{"formula": "ScTaRu2", "sg": "Fm-3m", "case": "(331) surface", "xc": "PBEsol", "surface energy [J/m²]": 2.76}
{"formula": "SrSiTeO6", "sg": "P312", "case": "temperature: 300, mass of: Sr, mass: 40.1", "xc": "Boltzmann equation in r²SCAN, with Sr's mass set to 40.1", "share of the lattice thermal conductivity that is tunnelling between modes at 300 K by the Boltzmann equation in r2SCAN, with one element's mass changed [%]": 1.38, "share of the heat-carrying phonons' scattering that is by four-phonon collisions at 300 K by the Boltzmann equation in r2SCAN, with one element's mass changed [%]": 3.0, "free path beyond which half of the heat is carried at 300 K by the Boltzmann equation in r2SCAN, with one element's mass changed [nm]": 43.6, "lattice thermal conductivity along a at 300 K by the Boltzmann equation in r2SCAN, with one element's mass changed [W/(m K)]": 15.65, "lattice thermal conductivity along b at 300 K by the Boltzmann equation in r2SCAN, with one element's mass changed [W/(m K)]": 15.65, "lattice thermal conductivity along c at 300 K by the Boltzmann equation in r2SCAN, with one element's mass changed [W/(m K)]": 6.03}
{"formula": "NiRe", "sg": "P4/mmm, No. 123", "xc": "r²SCAN", "remark": "the magnetic order is undecided", "largest atomic moment [μB]": 0.21, "magnetisation [T]": 0.13, "size of the spin polarisation at Fermi level [%]": 26, "lead of parallel spins over the best other order [meV per magnetic atom]": 1}
{"formula": "TiScB4", "sg": "P6/mmm, No. 191", "xc": "r²SCAN+rVV10", "ratio of the second-greatest to the greatest of the three principal plasma energies": 1, "share of sunlight that a flat surface absorbs [%]": 49, "transmittance of daylight through a film 10 nm thick [%]": 27, "plasmonic quality −ε1/ε2 at 633 nm": 0.00, "reflectance at 633 nm [%]": 44, "contrast of the reflectance between polarisations at 633 nm [points]": 5}
{"formula": "magnesium tin nitride (MgSnN2)", "sg": "Pna21, No. 33", "xc": "r²SCAN", "lattice thermal conductivity in its best direction at 300 K by the Boltzmann equation in r2SCAN [W/(m K)]": 49.38}
{"formula": "V4Ti2O9", "sg": "P-3c1, No. 165", "case": "gap: own, wavelength: 1200, thickness: 50", "xc": "r²SCAN+U with independent particles and r²SCAN+U's gap, at long wavelengths", "long-wave refractive index by independent particles": 3.11, "long-wave birefringence by independent particles": 0.765}
{"formula": "chalcopyrite magnesium silicon arsenide", "xc": "ensemble Monte Carlo (on r²SCAN's valleys corrected by HSE06)", "drift velocity of electrons at 100 kV/cm [10⁷ cm/s]": 0.94}
{"formula": "Al6Ti7 (01-12) surface", "sg": "R-3m, No. 166", "xc": "r²SCAN", "surface energy [J/m²]": 1.78}
{"formula": "LaBaO", "sg": "P4/nmm, No. 129", "xc": "r²SCAN", "density [g/cm³]": 4.14, "cohesive energy [eV/atom]": 4.96, "states at Fermi level [per eV per atom]": 0.60}
{"formula": "TlPd5P", "sg": "P4/mmm, No. 123", "xc": "r²SCAN", "volume [Å³ per atom]": 15.9}
{"formula": "Hf4AgN3", "sg": "R-3m, No. 166", "xc": "Boltzmann equation in the hybrid HSE06", "remark": "without scattering by electrons; metallic, and in good metals electrons carry most of the heat; the lattice part leaves out scattering by electrons, so may be too high", "ratio of the best direction's lattice thermal conductivity to the worst's at 300 K by the Boltzmann equation in HSE06": 3.24, "lattice thermal conductivity in its worst direction at 300 K by the Boltzmann equation in HSE06 [W/(m K)]": 2.58, "mean lattice thermal conductivity in HSE06 at 300 K [W/(m K)]": 6.4}
{"formula": "Ga4Ag4Sr3", "sg": "Immm, No. 71", "xc": "Meep, on r²SCAN", "wire-grid extinction ratio at 365 nm [dB]": 10.4, "wire-grid transmittance at 365 nm [%]": 55}
{"formula": "InRbTe2", "sg": "I4/mcm, No. 140", "xc": "r²SCAN+rVV10", "calculated least direct gap [eV]": 1.68}
{"formula": "Rh3Ca2P", "sg": "P4132, No. 213", "xc": "r²SCAN", "bulk modulus [GPa]": 134}
{"formula": "Pr3Pt4", "sg": "R-3", "xc": "r²SCAN", "coherence length without defects in r2SCAN [nm]": 3115, "London penetration depth without defects in r2SCAN [nm]": 86, "product of λ and the phonons' mean square energy [meV²]": 38, "logarithmic mean energy of the phonons that couple in r2SCAN [meV]": 8.1}
{"formula": "Mn2V3O8", "sg": "P4332", "xc": "r²SCAN+U with the gap of HSE06, with independent particles", "film's extinction coefficient k at 193 nm": 1.08, "film's refractive index n at 193 nm": 2.10}
{"formula": "Sc3TlB", "sg": "Pm-3m", "xc": "r²SCAN", "shear modulus [GPa]": 61, "Young's modulus [GPa]": 147}
{"formula": "ZnSrGe2", "sg": "Cmcm, No. 63", "xc": "r²SCAN", "volume [Å³ per atom]": 22.1}
{"formula": "Ba4PdO6", "sg": "R-3c", "xc": "Boltzmann equation in r²SCAN", "share of the lattice thermal conductivity that is tunnelling between modes at 300 K by the Boltzmann equation in r2SCAN [%]": 10.75, "ratio of the best direction's lattice thermal conductivity to the worst's at 300 K by the Boltzmann equation in r2SCAN": 1.23, "lattice thermal conductivity in its worst direction at 300 K by the Boltzmann equation in r2SCAN [W/(m K)]": 2.66, "mean width of the phonons, as a share of their frequency, at 300 K by the Boltzmann equation in r2SCAN [%]": 2.32, "mean lattice thermal conductivity in r2SCAN at 300 K [W/(m K)]": 2.87}
{"formula": "AuCaP", "sg": "P63/mmc, No. 194", "case": "wavelength: 633, thickness: 10", "xc": "PBEsol", "mean absorption of a small sphere in water from 400 to 700 nm [μm² per μm³]": 13.7, "mean absorption of a small sphere in water from 700 to 1350 nm [μm² per μm³]": 2.84, "mean ε2 of the transitions between bands from 800 to 2500 nm": 10.8}
{"formula": "CaTa2Ru3", "sg": "P-3m1", "xc": "r²SCAN", "formation energy [eV per atom]": -0.22}
{"formula": "Ho2C2Te", "sg": "C2/m, No. 12", "xc": "HSE06", "remark": "4f moments left out", "net magnetic moment [μB per atom]": 0.00}
{"formula": "CaAl2Ge2", "sg": "P-3m1", "case": "(10-12) surface", "xc": "r²SCAN+rVV10", "surface energy [J/m²]": 0.99}
{"formula": "γ-indium monoselenide", "xc": "r²SCAN+rVV10", "net magnetic moment [μB per atom]": 0.00}
{"formula": "TiMn2O6", "sg": "P-31m, No. 162", "case": "temperature: 300", "xc": "Boltzmann equation in PET-OMat, on a structure that the potential relaxed and DFT didn't", "remark": "without scattering by spins", "mean lattice thermal conductivity at 300 K by the Boltzmann equation in a learned potential [W/(m K)]": 9.17, "lattice thermal conductivity in its best direction at 300 K by the Boltzmann equation in a learned potential [W/(m K)]": 9.89, "lattice thermal conductivity in its worst direction at 300 K by the Boltzmann equation in a learned potential [W/(m K)]": 7.72, "ratio of the best direction's lattice thermal conductivity to the worst's at 300 K by the Boltzmann equation in a learned potential": 1.28, "mean lattice thermal conductivity with one isotope of each element at 300 K by the Boltzmann equation in a learned potential [W/(m K)]": 9.21, "lattice thermal conductivity along a at 300 K by the Boltzmann equation in a learned potential [W/(m K)]": 9.89}
{"formula": "In4HgNa", "sg": "Cmmm, No. 65", "xc": "r²SCAN", "formation energy [eV per atom]": -0.12}
{"formula": "Zr3P (001) surface", "sg": "P42/n, No. 86", "xc": "r²SCAN", "work function [eV]": 3.75}
{"formula": "chalcopyrite-type CuPN2 (112) surface", "xc": "r²SCAN+rVV10", "remark": "may be polar", "surface energy [J/m²]": 1.89}
{"formula": "orthorhombic magnesium germanium nitride", "xc": "an optimally tuned hybrid (PBE-based)", "tuned share of exact exchange at short range [%]": 24.5, "spread of the Wannier function that it's tuned on [Å²]": 1.35}
{"formula": "Zn2TeS", "sg": "R3m, No. 160", "xc": "DD-RSH-CAM with spin-orbit coupling", "calculated excess of the least direct gap over the band gap by DD-RSH-CAM [eV]": 0.00}
{"formula": "indium vanadate-III", "xc": "HSE06", "calculated band gap [eV]": 4.83}
{"formula": "YO(OH)", "sg": "P21/m", "xc": "r²SCAN with the gap of HSE06, with independent particles", "highest principal refractive index at 450 nm": 1.89}